formula & space group & case & theory & result \\
\hline
CW & P-6m2 & unsupported (0001) film with a thickness of 0.71 nm, made, ordered array of 6.8 hydrogen adatoms per nm² on the upper face of 5 atomic layers ending in tungsten on both sides & PBEsol + non-self-consistent spin-orbit coupling on rescaled r2SCAN geometries & DOS(E$_{F}$) normalised by the number of atoms in the conductor 0.424 states/(eV atom) \\
NiAl & Pm-3m & randomly placed Ga atoms on Al sites, 25.0 per 100 lattice sites, or 50% of the Al sites & LDA on PBEsol geometries & g(E$_{F}$), electronic density of states per atom at the Fermi level 0.38 states/(eV atom) \\
Mo & Im-3m & germanium atoms randomly occupying molybdenum lattice sites, N$_{defects}$/N$_{sites}$ = 12.0/100 & LDA on PBEsol geometries & g(E$_{F}$), electronic density of states per atom at the Fermi level 0.60 states/(eV atom) \\
Al & Fm-3m & randomly placed Ti atoms on Al sites, 2.9 per 100 lattice sites & GGA-PBEsol & g(E$_{F}$), electronic density of states per atom at the Fermi level 0.43 states/(eV atom) \\